crystal & symmetry & system & method & remark & result \\
\hline
rhombohedral KBiSe$_{2}$ & R3m & neutral vacancy on the Bi sublattice (V$_{\mathrm{Bi}}$), pure-element reservoirs, 28-atom supercell & SevenNet-l3i5+D3(BJ) (machine-learned potential) & - & formation energy 3.07 eV \\
tetragonal Ti$_{3}$TaCoAl$_{5}$ & P4mm & neutral antisite Co on the Ti sublattice (Co$_{\mathrm{Ti}}$) (site 3 of 3), 40-site supercell & optPBE-vdW & doubtful & net spin moment of the cell 2.694 μB \\
orthorhombic CrIr$_{2}$ (001) & Cmcm & film 10.6 angstroms in thickness & DFT (PBEsol) & - & work function 5.29 eV \\
Ti$_{3}$AlN$_{2}$ MAX phase & - & Mn on the Ti site (Mn$_{\mathrm{Ti}}$) (6-fold site), 1 out of 24 & SevenNet-0 (machine-learned potential) & - & substitution energy 2.97 eV \\
VMoNbS$_{6}$ & - & neutral vacancy on the S sublattice (v$_{\mathrm{S}}$) (next to 1 Nb and 2 V) in a sheet, pure-element reservoirs, 27-atom supercell & DFT (PBEsol) & - & formation energy 1.80 eV \\
Nb2RhS6 & C2/m & sheet, 2 layers & r²SCAN+D3(BJ) & - & density of states within about 0.2 eV of the Fermi level 0.235 states/eV per atom \\
monoclinic AuCu$_{6}$Sn$_{5}$ & Pm & - & HSE12s & - & density of states within about 0.4 eV of the Fermi level 0.303 states/eV per atom \\
SrAl2As2 & P63/mmc & neutral As vacancy, 40-atom cell & r2SCAN meta-GGA & doubtful: the moment doesn't fit the electron count, so bands are partly filled on this k-mesh & net spin moment of the cell 0.864 μB; largest spin moment on one atom 0.041 μB \\